Within GAM, Al on the Ga site (Al(Ga)) in Zr6AuGa intermetallic (space group Pm-3) (1 in 4) is found to have a density of states within about 0.4 eV of the Fermi level of 1.018 states/eV per atom. Within HSE06, the (110) surface of BaScAuTe3 (space group Cmcm) (12.5 Å film) (remark: doubtful: the cells may differ in a second way, such as a distortion that only some of them made, so their differences needn't come from the stated change) is found to have an electron affinity of 3.62 eV.